DFT results

## tetragonal NbCr4Al3 [P4/mmm]
DFT (PBEsol) results
bulk modulus K: 144 GPa

## rhombohedral MgIn2S4 [R-3m]
HSE06+D3 results
bulk modulus K: 30 GPa

## orthorhombic Ir2PtAl3 [Cmmm]
MACE-MPA-0 (machine-learned potential) results
bulk modulus K: 246 GPa

## orthorhombic BaPtO3 [Cmcm]
MACE-MPA-0 (machine-learned potential) results
bulk modulus K: 131 GPa

## rhombohedral SbAlF6 [R-3]
PET-OMat-S (machine-learned potential) results
bulk modulus K: 18 GPa

## trigonal Cu2Pt [P-3m1]
PET-OMat-S (machine-learned potential) results
bulk modulus K: 176 GPa

## Pt5ZnSi [P4/mmm]
DFT (PBEsol) results
bulk modulus K: 235 GPa

## tetragonal Rb2TaSBr5 [I4mm]
PET-OMAD-S (machine-learned potential) results
bulk modulus K: 13 GPa

## tetragonal Fe3Al4 [I4/mmm]
SevenNet-l3i5 (machine-learned potential) results
remark: doubtful: the cell is unstable against strain in DFT
bulk modulus K: 133 GPa

## Ni9ZnSb2 [P4/mmm]
DFT (PBEsol) results
bulk modulus K: 196 GPa

## tetragonal LiCd2AlTe4 [I-42m]
r2SCAN meta-GGA results
bulk modulus K: 35 GPa

## monoclinic Ir4Zn3In3 [P2/m]
PET-MAD-S 1.6 (machine-learned potential) results
bulk modulus K: 140 GPa

## Na2Zn2GeSn [P-6m2]
HSE06 hybrid DFT results
bulk modulus K: 37 GPa

## Co4PtCu [P-6]
EAM (force field) results
bulk modulus K: 191 GPa

## Ag2CdSnTe4 [I-42m]
DFT (PBEsol) results
bulk modulus K: 45 GPa

## tetragonal CrMnAl [I4mm]
DFT (PBEsol) results
bulk modulus K: 214 GPa